Computed values

SnP₂S₆ in R3 by r2SCAN meta-GGA → volume per atom 24.0 Å³ per atom
stishovite (SiO₂) by r²SCAN+D4 → magnetization M 0.00 μB per atom